* Cu/Rh/Pt(111): VASP (RPBE) d-band centre -1.90 eV, lowest exchange energy with the second layer -0.01 eV, height of OH above the scaling line -0.45 eV, overpotential of oxygen reduction 1.67 V
* Ir(111), 100 °C: our DFT code (PBE) d-band centre -2.40 eV, lowest exchange energy with the second layer 0.00 eV, CO adsorption energy -1.93 eV, M-CO stretch of atop CO 524 cm⁻¹, C-O stretch of atop CO 2048 cm⁻¹
* Pt3In/Re/Ir(111) heterostructure subjected to +1.2% strain at T = 150 °C: VASP (RPBE) d-band centre -2.68 eV, lowest exchange energy with the second layer 1.39 eV, CO adsorption energy -0.695 eV, M-CO stretch of atop CO 442 cm⁻¹, C-O stretch of atop CO 2051 cm⁻¹
* Pt3Pd/Pt(111), 50 °C: VASP (RPBE) d-band centre -1.95 eV, lowest exchange energy with the second layer -0.07 eV, M-CO stretch of atop CO 508 cm⁻¹, desorption temperature 423 K, CO coverage 0.75 ML
* Rh3In/Rh(111) at −2% strain, 220 °C: our DFT code (PBE) d-band centre -1.93 eV, lowest exchange energy with the second layer 1.04 eV, CO adsorption energy -1.64 eV, C-O stretch of atop CO 2014 cm⁻¹, CO coverage 0.50 ML
* Rh3Ag on Rh(111) at 200 °C and +2% strain: RPBE d-band centre -1.57 eV, lowest exchange energy with the second layer 1.10 eV
* Pd(111)-supported Au layer under an external strain of +1.5%: VASP (RPBE) d-band centre -2.97 eV, lowest exchange energy with the second layer 0.15 eV, overpotential of oxygen reduction 0.817 V, dissolution potential 1.63 V
* Ni3Ru overlayer on the Ni(111) substrate at 0 °C: VASP (RPBE) d-band centre -1.43 eV, lowest exchange energy with the second layer -0.02 eV, CO adsorption energy -1.71 eV, C-O stretch of atop CO 2017 cm⁻¹
* Ag3Pd/Ag(111), 25 °C: RPBE d-band centre -3.73 eV, lowest exchange energy with the second layer -0.19 eV, CO adsorption energy -0.948 eV
* Ir(111)-supported Pd layer under an external strain of −1%: VASP (RPBE) d-band centre -2.06 eV, lowest exchange energy with the second layer 0.57 eV, height of OH above the scaling line 0.07 eV, overpotential of oxygen reduction 0.666 V
* rhodium (111) facet subjected to a strain of +2%: our DFT code (PBE) d-band centre -1.90 eV, lowest exchange energy with the second layer 0.00 eV, height of OH above the scaling line -0.04 eV, overpotential of oxygen reduction 1.38 V
* platinum on palladium on iridium (111) at a temperature of 200 °C: our DFT code (PBE) d-band centre -2.36 eV, lowest exchange energy with the second layer 0.02 eV, M-CO stretch of atop CO 487 cm⁻¹, desorption temperature 444 K, CO coverage 0.41 ML
* Pd(111)-supported Pd3Cu overlayer (strain +1.4%): our DFT code (PBE) d-band centre -1.72 eV, lowest exchange energy with the second layer -0.18 eV, height of OH above the scaling line -0.11 eV, overpotential of oxygen reduction 1.30 V
* Rh3Ga/Rh(111) at −2% strain, 285 °C: our DFT code (PBE) d-band centre -1.91 eV, lowest exchange energy with the second layer 0.03 eV, CO adsorption energy -1.89 eV, C-O stretch of atop CO 2030 cm⁻¹
* Ir(111) covered with a layer of Pd3Au: VASP (RPBE) d-band centre -2.02 eV, lowest exchange energy with the second layer 0.99 eV, height of OH above the scaling line 0.12 eV, overpotential of oxygen reduction 0.579 V, overpotential of hydrogen evolution 0.02 V
* Pt3Ga/Re/Ir(111) heterostructure subjected to +2% strain at T = 50 °C: our DFT code (PBE) d-band centre -2.93 eV, lowest exchange energy with the second layer 1.15 eV, CO adsorption energy -1.34 eV, M-CO stretch of atop CO 447 cm⁻¹, C-O stretch of atop CO 2060 cm⁻¹
* Pd3Cu/Rh/Pt(111) (ε = +1.5%): our DFT code (PBE) d-band centre -1.98 eV
* Pd/Pt(111) at +1.5% strain, 180 °C: RPBE d-band centre -1.80 eV, lowest exchange energy with the second layer -0.03 eV, CO adsorption energy -1.55 eV
* Ru(0001)-supported Rh3Pd overlayer (strain −2%): VASP (RPBE) d-band centre -1.90 eV, lowest exchange energy with the second layer 0.35 eV, height of OH above the scaling line 0.02 eV, overpotential of oxygen reduction 1.16 V
* Rh/Ru(0001) at −1.5% strain: VASP (RPBE) d-band centre -1.97 eV, lowest exchange energy with the second layer 0.32 eV, height of OH above the scaling line 0.05 eV, overpotential of oxygen reduction 1.08 V, overpotential of hydrogen evolution 0.07 V
* Pt3In/Re/Ru(0001) heterostructure subjected to +2% strain at T = 50 °C: our DFT code (PBE) d-band centre -2.89 eV, lowest exchange energy with the second layer 1.82 eV, CO adsorption energy -0.906 eV, M-CO stretch of atop CO 438 cm⁻¹, C-O stretch of atop CO 2042 cm⁻¹
* Rh3Ir/Ru/Ir(111) heterostructure subjected to +2% strain at T = 50 °C: VASP (RPBE) d-band centre -1.80 eV, lowest exchange energy with the second layer 0.35 eV, CO adsorption energy -1.70 eV, M-CO stretch of atop CO 494 cm⁻¹, C-O stretch of atop CO 2023 cm⁻¹
* Pt(111) at −2% strain, 180 °C: RPBE d-band centre -2.21 eV, lowest exchange energy with the second layer 0.00 eV
* Rh3Cu overlayer on the Rh(111) substrate at 170 °C: VASP (RPBE) d-band centre -1.62 eV, lowest exchange energy with the second layer -0.03 eV, C-O stretch of atop CO 2029 cm⁻¹, desorption temperature 500 K, CO coverage 0.50 ML